4H-silicon carbide, Al–B complex (Al_Si–B_Si), minimum-energy configuration at every charge state by HSE06 (remark: it may have changed its form; not checked against measurements) -> E_form(ε_biax = -2%) − E_form(ε_biax = 0), (001) plane, q = 0 -124 meV